Relaxed structures from a DFT study of these cases:
- an N vacancy with added 2 H near the interface of Al2O3 on GaN(0001)
- an N vacancy near the interface of Al2O3 on GaN(0001)

They can include metastable forms and reference structures, such as a clean host or a free molecule. Learned potentials proposed many of the starting structures, and made any amorphous part.

A periodic cell (Al52Ga75H6N74O79, charge +1), relaxed in r2SCAN:
286
Lattice="11.4785 0 0 -0.4415 11.47 0 -0.3313 -0.3754 23.6772" pbc="T T T"
N 7.865 5.485 0.029
N 0.799 10.066 0.025
N 8.74 2.439 0.093
N 2.533 3.988 0.067
N 10.953 4.772 0.111
N 4.758 6.254 0.149
N 6.968 8.539 0.146
N 6.543 0.149 0.216
N 0.335 1.665 0.157
N 1.689 7.045 0.238
N 3.913 9.345 0.178
N 10.049 7.819 0.289
N 9.156 10.868 0.274
Ga 5.169 1.464 0.644
Ga 2.162 2.164 0.65
Ga 10.477 2.99 0.735
Ga 7.362 3.724 0.651
Ga 4.329 4.455 0.712
Ga 2.551 10.603 0.724
Ga 8.302 0.712 0.828
Ga 1.227 5.226 0.773
Ga 9.578 5.991 0.789
Ga 6.562 6.736 0.759
Ga 3.487 7.555 0.798
Ga 0.347 8.338 0.821
Ga 5.672 9.808 0.819
Ga 10.969 11.312 0.77
Ga 8.687 9.067 0.878
N 5.197 1.419 2.638
N 2.12 2.152 2.617
N 10.506 2.946 2.693
N 7.41 3.717 2.654
N 4.34 4.475 2.672
N 1.239 5.233 2.723
N 9.619 5.998 2.744
N 6.541 6.769 2.724
N 3.438 7.537 2.741
N 2.547 10.587 2.691
N 10.957 11.34 2.713
N 8.288 0.666 2.758
N 0.36 8.305 2.761
N 8.726 9.069 2.805
N 5.647 9.829 2.759
Ga 6.51 0.159 3.35
Ga 3.448 0.899 3.297
Ga 0.36 1.662 3.295
Ga 8.723 2.46 3.331
Ga 5.659 3.19 3.293
Ga 2.582 3.926 3.25
Ga 10.944 4.724 3.342
Ga 4.771 6.26 3.33
Ga 7.849 5.482 3.353
Ga 1.677 7.018 3.369
Ga 10.064 7.785 3.382
Ga 6.959 8.548 3.397
Ga 3.869 9.325 3.365
Ga 0.802 10.089 3.383
Ga 9.183 10.864 3.377
N 2.624 3.878 5.186
N 6.514 0.149 5.304
N 3.452 0.875 5.263
N 0.35 1.645 5.254
N 8.732 2.439 5.29
N 5.682 3.19 5.262
N 10.945 4.71 5.318
N 7.867 5.503 5.317
N 4.765 6.283 5.295
N 1.649 6.995 5.336
N 10.066 7.791 5.34
N 6.964 8.567 5.344
N 3.856 9.306 5.328
N 0.79 10.082 5.332
N 9.185 10.864 5.331
Ga 4.38 4.479 5.833
Ga 1.265 5.168 5.849
Ga 8.279 0.654 5.939
Ga 5.196 1.425 5.926
Ga 2.112 2.106 5.861
Ga 10.507 2.905 5.874
Ga 7.427 3.721 5.938
Ga 5.623 9.84 5.95
Ga 9.634 6.007 5.967
Ga 6.537 6.779 5.953
Ga 3.409 7.523 5.967
Ga 0.347 8.305 5.982
Ga 8.739 9.079 5.954
Ga 2.55 10.592 5.968
Ga 10.948 11.355 5.974
Ga 2.348 4.132 7.738
N 10.457 2.784 7.84
N 4.266 4.512 7.821
N -0.09 -0.073 7.937
N 8.257 0.654 7.897
N 5.169 1.46 7.878
N 2.085 2.21 7.872
N 7.397 3.748 7.894
N 9.621 6.063 7.931
N 6.521 6.801 7.904
N 3.34 7.535 7.935
N 0.32 8.4 7.935
N 8.721 9.129 7.909
N 5.595 9.862 7.9
N 2.531 10.653 7.923
H 10.563 3.761 8.09
Ga 6.482 0.188 8.544
Ga 8.662 2.421 8.537
Ga 5.594 3.249 8.49
Ga 4.731 6.288 8.499
Ga 6.949 8.615 8.515
Ga 3.832 9.358 8.549
Ga 3.422 0.968 8.572
Ga 0.377 1.662 8.63
Ga 7.854 5.527 8.571
Ga 10.026 7.904 8.582
Ga 0.788 10.139 8.618
Ga 9.177 10.905 8.574
Ga 1.588 7.135 8.718
Ga -0.261 5.52 8.873
H 2.822 3.828 9.755
N 5.639 3.283 10.418
N 4.791 6.341 10.427
N 6.996 8.689 10.446
N 6.491 0.272 10.491
N 3.398 0.953 10.532
N 8.752 2.472 10.462
N 7.829 5.552 10.533
N 3.866 9.403 10.487
N 9.219 10.909 10.522
N 0.357 1.668 10.623
N 10.084 7.78 10.551
N 0.804 10.055 10.585
N 2.647 3.985 10.744
N 10.899 4.798 10.658
N 1.74 7.105 10.709
Ga 10.48 2.959 11.14
Ga 7.407 3.732 11.053
Ga 1.263 5.282 11.115
Ga 6.529 6.898 11.08
Ga 3.533 7.632 11.144
Ga 8.772 9.137 11.11
Ga 5.644 9.949 11.068
Ga 8.281 0.69 11.176
Ga 5.156 1.544 11.161
Ga 4.471 4.601 11.157
Ga 2.548 10.633 11.213
Ga -0.074 -0.176 11.309
Ga 2.121 2.169 11.3
Ga 9.518 6.059 11.341
Ga 0.339 8.294 11.328
H 8.313 0.636 12.708
O 6.612 7.417 12.841
O 4.803 1.971 12.92
O 7.324 3.373 12.871
O 1.156 5.031 12.918
O 3.926 7.53 12.93
O 9.091 8.982 12.932
O 5.356 10.014 12.884
O 4.831 4.818 12.975
O 1.805 2.426 13.11
O 10.39 3.018 13.079
O -0.239 10.727 13.099
O 2.569 10.864 13.095
O 9.027 6.149 13.169
O 0.217 7.865 13.216
Al 8.159 7.701 13.694
Al 5.61 3.312 13.768
Al 0.485 3.603 13.836
Al 5.331 8.403 13.833
Al 8.724 2.913 13.895
Al 4.18 10.899 13.942
Al 4.051 6.096 13.967
Al 0.849 6.396 14.001
Al 10.579 9.225 14.104
Al 1.138 11.176 14.321
Al 2.811 2.422 14.597
O 8.648 1.337 14.751
O -0.298 5.234 14.842
O 2.45 6.229 14.796
O 6.982 8.64 14.874
O 5.52 0.5 15.008
O 4.112 3.602 15.01
Al 9.333 5.745 14.95
O 4.268 9.437 14.984
O 5.111 6.882 15.093
O 9.646 7.639 15.122
O 0.403 0.813 15.18
O 3.022 0.757 15.245
O 6.656 2.987 15.233
O 8.976 4.021 15.197
O 0.716 9.661 15.245
O 9.446 10.259 15.234
Al 10.135 0.517 15.381
O 1.338 3.176 15.408
Al 7.019 1.181 15.6
O 7.536 5.951 15.679
Al 7.969 9.656 15.972
Al 6.519 7.334 16.159
Al 7.46 4.227 16.307
Al 4.493 0.847 16.51
Al 2.424 6.505 16.544
Al -0.158 5.056 16.648
O 7.248 11.11 16.567
Al 0.605 1.975 16.665
Al 4.345 3.968 16.743
Al 4.076 9.165 16.673
O 10.311 1.435 16.864
O 0.744 6.493 16.899
O 2.584 8.233 16.858
Al 0.984 9.135 16.903
O 9.734 5.83 16.972
Al 9.63 7.617 17.042
O 7.977 8.283 17.105
O 6.138 1.452 17.213
O 3.8 2.374 17.284
O 5.921 4.528 17.379
O 3.232 5.219 17.432
O 5.334 8.068 17.367
O 10.778 8.911 17.445
O -0.036 3.549 17.532
O 3.976 10.761 17.464
O 8.5 3.825 17.785
Al 9.553 2.465 18.048
Al 7.136 0.383 18.092
O 1.501 1.398 18.135
O 1.563 9.869 18.486
Al 9.059 5.365 18.707
O 8.482 1.197 18.777
Al 3.291 2.321 18.976
O 9.704 7.23 19.011
Al 5.074 7.678 19.078
Al 10.269 9.305 19.13
Al 1.527 -0.018 19.222
Al 5.892 4.639 19.21
O 5.902 10.795 19.253
O -0.633 11.02 19.317
Al 0.303 3.464 19.402
O 2.127 3.678 19.357
Al 2.926 5.319 19.381
O 4.647 6.013 19.437
O 3.747 8.813 19.427
O 8.678 10.126 19.352
Al 4.089 10.653 19.362
O 10.556 2.194 19.521
O 10.702 4.961 19.468
O 1.675 6.643 19.454
O 3.394 0.604 19.605
Al 1.947 8.447 19.65
Al 9.856 0.497 19.681
O 4.801 3.271 19.665
O 7.535 5.215 19.708
Al -0.189 6.668 19.822
O 6.51 8.088 19.936
Al 7.11 9.687 19.862
O 0.122 8.505 20.081
O 1.581 -0.287 21.141
O 6.731 2.072 21.321
O 0.534 3.614 21.315
O 3.04 5.135 21.302
O 3.985 10.616 21.32
O 9.323 0.618 21.413
O 3.404 2.279 21.545
Al 5.241 2.926 21.54
O 5.808 4.759 21.52
O 2.046 8.642 21.47
O 8.959 3.849 21.573
Al 7.604 5.125 21.644
O 10.794 6.318 21.563
O 7.235 9.754 21.634
Al 3.171 0.448 21.663
O 8.026 6.912 21.726
O 4.837 7.638 21.733
O 10.023 9.253 21.73
Al 0.479 9.579 21.756
Al 8.345 2.121 21.879
Al 2.236 3.636 21.853
Al 10.604 4.515 21.902
Al 6.637 8.062 21.882
Al 4.484 5.891 21.962
Al 3.672 8.996 22
Al 9.631 7.519 22.139
Al 8.762 10.466 22.133
H -0.03 1.263 22.814
H 6.249 -0.266 22.872
H 1.352 6.702 22.895
N 3.103 0.486 23.632
N 5.271 2.845 23.627

A periodic cell (Al52Ga75H6N74O79, charge +1), relaxed in r2SCAN:
286
Lattice="11.4785 0 0 -0.4415 11.47 0 -0.3313 -0.3754 23.6772" pbc="T T T"
N 7.884 5.499 0.039
N 0.809 10.086 0.038
N 8.765 2.464 0.116
N 2.542 4.006 0.067
N 10.972 4.787 0.129
N 6.985 8.557 0.145
N 6.563 0.178 0.221
N 0.35 1.69 0.194
N 4.77 6.268 0.162
N 1.703 7.064 0.248
N 3.925 9.368 0.183
N 10.062 7.831 0.297
N 9.174 10.891 0.282
Ga 5.179 1.484 0.657
Ga 2.177 2.193 0.681
Ga 7.373 3.741 0.663
Ga 4.334 4.467 0.725
Ga 2.561 10.628 0.73
Ga 8.322 0.736 0.842
Ga 10.497 3.017 0.777
Ga 1.246 5.245 0.789
Ga 9.597 6.003 0.807
Ga 6.579 6.753 0.757
Ga 3.502 7.576 0.804
Ga 0.36 8.356 0.832
Ga 5.693 9.834 0.807
Ga 10.985 11.336 0.792
Ga 8.704 9.086 0.881
N 5.209 1.442 2.652
N 2.134 2.196 2.655
N 10.534 2.988 2.745
N 7.422 3.735 2.667
N 4.342 4.489 2.685
N 1.262 5.264 2.736
N 6.566 6.793 2.718
N 3.466 7.568 2.747
N 5.681 9.865 2.745
N 2.556 10.625 2.697
N 10.978 11.372 2.74
N 8.317 0.7 2.775
N 9.647 6.012 2.768
N 0.378 8.325 2.773
N 8.751 9.094 2.809
Ga 3.456 0.935 3.323
Ga 0.383 1.692 3.342
Ga 8.747 2.494 3.349
Ga 5.667 3.214 3.309
Ga 2.587 3.968 3.317
Ga 4.799 6.27 3.316
Ga 3.9 9.374 3.333
Ga 6.535 0.193 3.351
Ga 10.993 4.77 3.407
Ga 7.867 5.502 3.351
Ga 1.704 7.04 3.381
Ga 10.081 7.804 3.393
Ga 6.98 8.574 3.39
Ga 0.819 10.106 3.398
Ga 9.204 10.888 3.391
N 6.553 0.198 5.306
N 3.448 0.926 5.29
N 0.366 1.686 5.318
N 8.759 2.483 5.325
N 5.682 3.216 5.275
N 2.614 3.944 5.261
N 7.875 5.517 5.307
N 4.803 6.284 5.269
N 1.716 7.035 5.343
N 6.988 8.595 5.337
N 3.906 9.387 5.282
N 9.209 10.887 5.346
N 11.027 4.775 5.407
N 10.081 7.801 5.35
N 0.803 10.087 5.352
Ga 3.502 7.59 5.844
Ga 8.317 0.689 5.949
Ga 5.208 1.449 5.93
Ga 2.135 2.189 5.947
Ga 10.52 2.971 5.876
Ga 7.421 3.749 5.942
Ga 4.367 4.497 5.885
Ga 6.556 6.804 5.934
Ga 5.666 9.889 5.936
Ga 1.387 5.238 6.046
Ga 9.627 6.021 5.986
Ga 0.372 8.291 5.985
Ga 8.763 9.097 5.963
Ga 2.566 10.623 5.958
Ga -0.504 11.372 5.994
H 0.081 3.527 7.676
N 4.366 4.519 7.834
N 3.609 7.689 7.787
N 8.344 0.725 7.911
N 5.182 1.456 7.882
N 2.092 2.222 7.92
N 7.417 3.75 7.904
N 9.437 6.071 7.925
N 6.499 6.854 7.88
N 0.329 8.238 7.941
N 8.738 9.135 7.918
N 5.67 9.942 7.887
N 2.531 10.637 7.913
N 10.681 3.061 7.961
N -0.494 11.342 7.96
H 2.639 7.553 8.051
Ga 2.561 4.076 8.406
Ga 5.625 3.226 8.509
Ga 4.764 6.3 8.477
Ga 6.959 8.642 8.518
Ga 3.92 9.458 8.538
Ga 6.535 0.239 8.558
Ga 3.428 0.948 8.573
Ga 8.682 2.483 8.578
Ga 7.732 5.557 8.582
Ga 9.975 7.824 8.596
Ga 0.816 10.011 8.622
Ga 9.203 10.893 8.594
Ga 0.406 1.588 8.693
Ga 0.985 6.564 8.738
Ga 10.696 4.997 8.892
N 5.591 3.254 10.435
N 2.529 3.991 10.418
N 4.728 6.326 10.389
N 6.949 8.678 10.449
N 6.465 0.261 10.505
N 3.376 0.922 10.524
N 8.715 2.452 10.48
N 7.743 5.548 10.546
N 3.83 9.377 10.461
N 9.193 10.884 10.536
N 1.637 6.976 10.581
N 10.014 7.742 10.558
N 0.778 9.986 10.58
N 0.313 1.61 10.652
N 10.731 4.703 10.806
Ga 4.318 4.564 11.046
Ga 7.351 3.729 11.068
Ga 1.151 5.166 11.079
Ga 6.442 6.891 11.085
Ga 3.427 7.585 11.053
Ga 8.729 9.111 11.117
Ga 5.597 9.934 11.083
Ga 8.251 0.659 11.192
Ga 5.112 1.522 11.182
Ga 2.102 2.216 11.172
Ga 10.427 2.865 11.246
Ga 2.512 10.603 11.205
Ga 0.295 8.214 11.28
Ga -0.531 11.233 11.322
Ga 9.432 6.043 11.388
H 8.304 0.635 12.723
O 6.527 7.431 12.837
O 7.3 3.352 12.876
O 4.739 4.783 12.891
O 1.141 4.987 12.898
O 3.839 7.524 12.86
O 9.035 8.957 12.939
O 5.271 10.042 12.886
O 4.729 1.947 12.964
O 1.836 2.434 13.006
O -0.281 10.672 13.105
O 2.51 10.821 13.071
O 10.388 2.928 13.164
O 8.941 6.147 13.2
O 0.182 7.809 13.167
Al 8.074 7.696 13.697
Al 5.59 3.317 13.755
Al 0.521 3.547 13.824
Al 5.235 8.427 13.812
Al 8.692 2.902 13.94
Al 4.011 6.088 13.896
Al 0.833 6.36 13.969
Al 4.096 10.956 13.979
Al 10.533 9.17 14.108
Al 1.107 11.088 14.306
Al 2.899 2.359 14.454
O 8.652 1.319 14.771
O 2.43 6.206 14.768
O -0.299 5.229 14.852
O 6.933 8.648 14.871
O 5.559 0.481 15.022
O 4.136 3.585 14.988
Al 9.319 5.76 14.963
O 5.056 6.886 15.048
O 4.206 9.452 14.981
O 9.632 7.647 15.127
O 0.443 0.748 15.201
O 3.107 0.693 15.161
O 6.67 2.979 15.217
O 8.955 4.041 15.205
O 0.69 9.572 15.229
O 9.427 10.255 15.233
O 1.418 3.093 15.336
Al 10.16 0.508 15.381
Al 7.036 1.174 15.613
O 7.502 5.962 15.683
Al 7.945 9.656 15.964
Al 6.47 7.337 16.135
Al 7.441 4.233 16.304
Al 4.525 0.85 16.513
Al 2.434 6.514 16.509
Al 0.657 1.992 16.638
O 7.249 11.106 16.589
Al 4.32 3.962 16.72
Al -0.153 5.121 16.658
Al 4.065 9.184 16.675
O 10.343 1.502 16.822
O 0.736 6.59 16.859
O 2.604 8.226 16.863
Al 0.957 9.037 16.892
O 9.722 5.85 16.97
Al 9.593 7.635 17.055
O 7.944 8.29 17.101
O 6.158 1.468 17.224
O 3.806 2.363 17.275
O 5.901 4.52 17.365
O 3.206 5.215 17.412
O 5.314 8.067 17.356
O 0.071 3.603 17.495
O 10.742 8.925 17.451
O 3.991 10.773 17.478
O 8.501 3.835 17.78
Al 9.541 2.465 18.029
Al 7.141 0.385 18.103
O 1.522 1.401 18.126
O 1.547 9.845 18.467
Al 9.056 5.372 18.708
O 8.501 1.195 18.767
Al 3.301 2.318 18.971
O 9.687 7.229 19.018
Al 5.073 7.685 19.072
Al 10.278 9.329 19.134
Al 1.543 -0.025 19.201
Al 5.889 4.637 19.194
O 5.913 10.807 19.272
O -0.621 11.041 19.317
Al 0.322 3.485 19.373
O 2.151 3.68 19.37
O 10.714 4.975 19.434
Al 2.927 5.33 19.377
O 4.648 6.014 19.416
O 1.668 6.648 19.446
O 3.751 8.822 19.438
O 8.69 10.141 19.373
Al 4.102 10.66 19.377
O 10.568 2.22 19.485
O 3.399 0.603 19.608
Al 1.946 8.452 19.65
Al 9.874 0.521 19.688
O 4.819 3.264 19.669
O 7.529 5.213 19.706
Al -0.199 6.677 19.824
O 6.507 8.1 19.936
Al 7.121 9.693 19.868
O 0.116 8.509 20.086
O 1.591 -0.286 21.14
O 6.75 2.086 21.344
O 0.539 3.628 21.307
O 3.047 5.151 21.303
O 3.99 10.627 21.332
O 9.343 0.641 21.421
Al 5.253 2.936 21.546
O 5.812 4.77 21.533
O 2.047 8.644 21.474
O 3.416 2.288 21.552
O 8.974 3.863 21.579
Al 7.61 5.133 21.644
O 10.792 6.318 21.563
O 7.251 9.763 21.639
Al 3.173 0.46 21.671
O 8.032 6.921 21.726
O 4.843 7.644 21.741
O 10.035 9.263 21.747
Al 2.243 3.647 21.847
Al 0.486 9.59 21.766
Al 8.364 2.14 21.901
Al 10.617 4.52 21.922
Al 6.645 8.072 21.883
Al 4.489 5.899 21.976
Al 3.675 9.004 22.002
Al 9.638 7.526 22.146
Al 8.776 10.482 22.138
H -0.019 1.297 22.85
H 6.27 -0.223 22.877
H 1.367 6.719 22.905
N 3.11 0.511 23.645
N 5.282 2.863 23.64

A periodic cell (Al52Ga75H6N74O79, charge +1), relaxed in r2SCAN:
286
Lattice="11.4785 0 0 -0.4415 11.47 0 -0.3313 -0.3754 23.6772" pbc="T T T"
N 7.861 5.502 0.022
N 0.799 10.086 0.04
N 8.744 2.462 0.093
N 2.529 4.011 0.074
N 10.955 4.79 0.12
N 6.975 8.561 0.142
N 6.55 0.181 0.216
N 0.348 1.687 0.181
N 4.752 6.271 0.164
N 3.911 9.37 0.187
N 1.69 7.065 0.255
N 10.054 7.842 0.286
N 9.165 10.897 0.28
Ga 5.167 1.486 0.655
Ga 2.167 2.201 0.695
Ga 10.48 3.002 0.737
Ga 7.362 3.742 0.653
Ga 4.319 4.471 0.732
Ga 2.549 10.634 0.732
Ga 8.309 0.74 0.837
Ga 1.229 5.246 0.789
Ga 9.571 6.016 0.774
Ga 6.562 6.759 0.751
Ga 3.487 7.579 0.811
Ga 0.35 8.357 0.836
Ga 5.683 9.837 0.803
Ga 10.977 11.34 0.793
Ga 8.694 9.093 0.876
N 5.197 1.443 2.65
N 2.123 2.215 2.674
N 10.509 2.96 2.693
N 7.415 3.732 2.658
N 4.323 4.493 2.7
N 1.221 5.261 2.747
N 9.602 6.031 2.725
N 6.544 6.801 2.712
N 5.671 9.868 2.741
N 2.543 10.635 2.7
N 10.972 11.379 2.743
N 8.304 0.7 2.768
N 3.444 7.57 2.76
N 0.371 8.321 2.783
N 8.741 9.101 2.803
Ga 6.527 0.196 3.349
Ga 3.444 0.947 3.329
Ga 5.662 3.212 3.298
Ga 2.562 3.991 3.348
Ga 10.912 4.745 3.291
Ga 7.838 5.504 3.338
Ga 4.785 6.276 3.318
Ga 3.889 9.385 3.325
Ga 0.367 1.704 3.352
Ga 8.741 2.488 3.36
Ga 1.686 7.026 3.401
Ga 10.066 7.806 3.381
Ga 6.971 8.579 3.385
Ga 0.808 10.11 3.402
Ga 9.196 10.895 3.389
N 6.555 0.203 5.302
N 3.442 0.947 5.296
N 0.374 1.71 5.325
N 8.781 2.478 5.326
N 5.713 3.196 5.264
N 2.631 3.987 5.304
N 10.783 4.734 5.265
N 7.829 5.519 5.293
N 4.796 6.293 5.278
N 10.079 7.807 5.34
N 6.988 8.603 5.333
N 3.913 9.424 5.275
N 9.212 10.897 5.342
H 0.229 5.111 5.442
N 1.733 7.038 5.378
N 0.802 10.089 5.355
Ga 3.541 7.652 5.844
Ga 5.21 1.442 5.938
Ga 4.453 4.475 5.885
Ga 6.55 6.817 5.939
Ga 5.679 9.906 5.941
Ga -0.061 -0.082 5.998
Ga 8.317 0.697 5.961
Ga 2.133 2.219 5.962
Ga 10.531 2.952 6.011
Ga 7.449 3.734 5.953
Ga 9.541 6.063 5.98
Ga 0.365 8.298 6.001
Ga 8.764 9.114 5.961
Ga 2.558 10.644 5.961
Ga 1.946 5.412 6.434
N 4.428 4.509 7.846
N 3.638 7.691 7.794
N 8.325 0.705 7.916
N 5.184 1.451 7.888
N 2.107 2.234 7.927
N 7.439 3.736 7.907
N 9.488 6.05 7.913
N 6.535 6.85 7.883
N 8.747 9.134 7.913
N 5.673 9.938 7.888
N 2.533 10.637 7.914
N -0.048 -0.089 7.958
N 10.562 3.03 7.974
N 0.321 8.263 7.951
H 2.674 7.555 8.074
Ga 5.686 3.205 8.524
Ga 2.689 3.977 8.504
Ga 4.806 6.302 8.488
Ga 6.971 8.646 8.519
Ga 3.927 9.467 8.547
Ga 6.545 0.236 8.565
Ga 3.431 0.939 8.58
Ga 0.357 1.691 8.647
Ga 8.768 2.474 8.567
Ga 7.776 5.536 8.579
Ga 9.967 7.812 8.592
Ga 0.803 10.046 8.625
Ga 9.208 10.905 8.588
Ga 10.785 4.833 8.733
Ga 0.948 6.601 8.759
N 5.604 3.249 10.445
N 2.56 3.991 10.446
N 4.743 6.327 10.394
N 6.96 8.678 10.448
N 6.462 0.255 10.511
N 3.381 0.923 10.529
N 8.71 2.436 10.499
N 7.757 5.538 10.538
N 10.026 7.742 10.548
N 3.834 9.376 10.466
N 9.2 10.885 10.531
N 0.319 1.627 10.633
N 1.638 6.98 10.578
N 0.782 9.996 10.58
N 10.762 4.7 10.718
Ga 7.37 3.717 11.07
Ga 4.353 4.568 11.067
Ga 1.149 5.163 11.063
Ga 6.466 6.887 11.082
Ga 3.435 7.583 11.054
Ga 8.743 9.115 11.11
Ga 5.607 9.93 11.085
Ga 8.253 0.656 11.199
Ga 5.118 1.519 11.191
Ga 2.097 2.203 11.18
Ga 10.428 2.878 11.223
Ga 2.516 10.604 11.207
Ga 9.464 6.023 11.342
Ga 0.298 8.228 11.282
Ga -0.527 11.254 11.307
H 8.284 0.58 12.73
O 6.538 7.422 12.835
O 7.3 3.357 12.885
O 4.753 4.79 12.901
O 1.134 4.993 12.883
O 3.841 7.518 12.86
O 9.045 8.959 12.932
O 5.277 10.031 12.886
O 4.725 1.96 12.967
O 1.835 2.438 13.01
O 10.39 2.946 13.149
O -0.275 10.685 13.096
O 2.518 10.824 13.073
O 8.967 6.143 13.173
O 0.192 7.822 13.165
Al 8.091 7.689 13.684
Al 5.594 3.321 13.76
Al 0.519 3.553 13.817
Al 5.245 8.418 13.81
Al 8.703 2.905 13.929
Al 4.009 6.087 13.903
Al 0.832 6.364 13.959
Al 4.105 10.942 13.975
Al 10.538 9.182 14.097
Al 1.109 11.103 14.301
Al 2.897 2.368 14.458
O 8.651 1.326 14.767
O -0.299 5.231 14.844
O 2.425 6.208 14.767
Al 9.321 5.755 14.942
O 6.938 8.645 14.863
O 5.554 0.481 15.016
O 4.13 3.6 14.987
O 5.058 6.886 15.048
O 4.209 9.445 14.98
O 9.633 7.642 15.116
O 3.096 0.702 15.167
O 0.436 0.758 15.193
O 6.66 2.982 15.227
O 8.958 4.038 15.202
O 0.692 9.588 15.226
O 9.427 10.255 15.227
O 1.41 3.103 15.337
Al 10.154 0.509 15.376
Al 7.032 1.177 15.608
O 7.504 5.961 15.667
Al 7.944 9.656 15.955
Al 6.475 7.337 16.129
Al 7.443 4.236 16.301
Al 4.518 0.849 16.507
Al 2.423 6.511 16.511
Al 0.649 1.992 16.632
Al -0.162 5.111 16.65
O 7.248 11.106 16.582
Al 4.321 3.967 16.719
Al 4.061 9.18 16.673
O 10.339 1.488 16.826
O 0.731 6.57 16.87
O 2.594 8.226 16.861
Al 0.957 9.059 16.889
O 9.717 5.848 16.967
Al 9.596 7.633 17.041
O 7.947 8.288 17.093
O 6.15 1.462 17.22
O 3.803 2.366 17.267
O 5.9 4.529 17.364
O 3.205 5.217 17.412
O 5.313 8.067 17.353
O 10.744 8.923 17.443
O 0.046 3.595 17.495
O 3.983 10.771 17.474
O 8.496 3.836 17.779
Al 9.543 2.468 18.024
Al 7.138 0.384 18.097
O 1.521 1.406 18.124
O 1.545 9.853 18.467
Al 9.05 5.375 18.703
O 8.494 1.2 18.762
Al 3.28 2.318 18.955
O 9.684 7.233 19.013
Al 5.066 7.688 19.068
Al 10.27 9.326 19.126
Al 1.535 -0.021 19.202
Al 5.878 4.643 19.192
O 5.905 10.809 19.268
O -0.628 11.04 19.31
Al 0.312 3.486 19.374
O 2.136 3.683 19.362
O 10.704 4.974 19.44
Al 2.92 5.329 19.374
O 4.638 6.02 19.418
O 1.664 6.65 19.448
O 3.744 8.825 19.436
O 8.682 10.14 19.362
Al 4.094 10.664 19.373
O 10.563 2.218 19.486
O 3.391 0.608 19.608
Al 1.94 8.454 19.648
Al 9.866 0.519 19.679
O 4.797 3.274 19.661
O 7.52 5.219 19.701
Al -0.202 6.679 19.818
O 6.497 8.103 19.936
Al 7.114 9.695 19.865
O 0.111 8.512 20.082
O 1.58 -0.28 21.141
O 6.729 2.091 21.331
O 0.53 3.629 21.308
O 3.035 5.15 21.304
O 3.979 10.63 21.334
O 9.329 0.643 21.41
Al 5.234 2.943 21.537
O 5.797 4.775 21.526
O 2.038 8.648 21.474
O 3.403 2.293 21.557
O 8.96 3.866 21.57
Al 7.596 5.138 21.634
O 10.786 6.324 21.559
O 7.245 9.766 21.636
Al 3.163 0.465 21.672
O 8.025 6.926 21.721
O 4.833 7.648 21.744
O 10.029 9.273 21.74
Al 0.477 9.593 21.764
Al 8.345 2.141 21.881
Al 2.231 3.649 21.853
Al 10.605 4.526 21.909
Al 6.636 8.076 21.879
Al 4.475 5.903 21.975
Al 3.664 9.007 22.004
Al 9.632 7.536 22.135
Al 8.768 10.489 22.135
H 0.006 1.281 22.836
H 6.257 -0.22 22.872
H 1.354 6.719 22.911
N 3.096 0.517 23.649
N 5.267 2.868 23.642
